Q: What does MACE-MPA-0 (machine-learned potential) give for Fe<sub>4</sub>Rh<sub>5</sub>Zn (P4/mmm)?
A: The frequency of the lowest Γ-point optical mode (negative values denote imaginary frequencies) is 68.39 cm^-1.

Task: estimate the rVV10 result for C<sub>4</sub>H<sub>10</sub>N<sub>2</sub>S<sub>4</sub> (P2<sub>1</sub>/c) (at 8 GPa).
Answer: frequency of the lowest Γ-point optical mode (negative values denote imaginary frequencies) 52.59 cm^-1